{"formula": "LaSi2NbO8", "sg": "I-4m2, #119", "case": "biaxially strained by +2.25% in the (001) plane", "xc": "PBE0@PBE", "theoretical band gap [eV]": 4.93}
{"formula": "In2Sb2Se3Te3", "sg": "Imm2, #44", "xc": "DFT (PBEsol)", "remark": "doubtful", "density of states within about 0.2 eV of the Fermi level [states/eV per atom]": 0.378}
{"formula": "SnInAu", "sg": "I4mm, #107", "xc": "DFT-LDA", "density of states within about 0.2 eV of the Fermi level [states/eV per atom]": 0.503}
{"formula": "ordered Ge0.75Si0.25O2", "sg": "R-3, #148", "case": "biaxially strained by -2.4% in the (0001) plane", "xc": "rev-vdW-DF2", "theoretical smallest direct gap [eV]": 1.870}
{"formula": "Mn3Cu3CdAl5", "sg": "P4mm", "xc": "WC", "theoretical band gap [eV]": 0.00}
{"formula": "Ge2NPO", "sg": "Cc, #9", "case": "biaxially strained by +1.2% in the (001) plane", "xc": "HSE06@PBE", "theoretical band gap [eV]": 3.24}
{"formula": "TaAlO4", "sg": "Pbcn, #60", "case": "biaxially strained by -1.6% in the (010) plane", "xc": "DFT (PBEsol)", "longest distance from Al to its first shell of neighbours [Å]": 1.923, "strain normal to the (010) plane [%]": 1.359}
{"formula": "Zr2BaSrO6", "sg": "P4/mmm, #123", "case": "+0.75% [100] uniaxial strain", "xc": "DFT (PBEsol)", "energy relative to the unstrained cell [meV/atom]": 0.662, "uniaxial stress, positive in tension [GPa]": 2.183}
{"formula": "TiO2", "sg": "P6222, #180", "xc": "DFT (PBEsol)", "shear modulus (Hill average) [GPa]": 13.22, "Young's modulus (Hill average) [GPa]": 37.57, "elastic constant C11 [GPa]": 101.5, "elastic constant C12 [GPa]": 62.07, "elastic constant C13 [GPa]": 71.18, "expt.": "TiO2 (rutile, P42/mnm): shear modulus 111 GPa, Young's modulus 290 GPa"}
{"formula": "MnAg2GeSe4", "sg": "I-42m, #121", "xc": "DFT-LDA", "remark": "not the ground state; doubtful: it includes the strain energy of another functional's geometry", "formation energy [eV/atom]": 0.05}
{"formula": "PtRu", "sg": "P-6m2, #187", "case": "at p = 8 GPa", "xc": "DFT (r2SCAN)", "lattice constant a [Å]": 2.735, "lattice constant c [Å]": 4.359, "density [g/cm³]": 17.41, "mean distance to the nearest neighbour [Å]": 2.692, "shortest distance from Pt to its first shell of neighbours [Å]": 2.692, "longest distance from Pt to its first shell of neighbours [Å]": 2.735}
{"formula": "VGaCGe", "sg": "P3m1, #156", "xc": "DFT (PBE)", "formation energy [eV/atom]": 0.52}